| Formula | System | Method | Remark | Transition-state energy relative to the separated reactants [eV] | E_TS − E_IS, with the adsorbed state as initial state (IS) [eV] | ΔE_TS = E_TS(with inhibitor) − E_TS(without inhibitor), best site on each surface [eV] |
|---|---|---|---|---|---|---|
| amorphous HfO2 film surface with an areal OH density of 6.7/nm² | reaction O-H* + HfI4 → O-HfI3* + HI at a full inhibitor layer of ethanol (bound by EtOH + OH* → C2H5O* + H2O; 5.9 per nm²), less one molecule per cell,, 1.19 nm² surface unit cell | optB88-vdW//r2SCAN+rVV10 | not checked against measurements; a lower path may exist; an unconfirmed saddle; one patch of a glass that a learned potential made | 0.54 | 1.53 | 2.52 |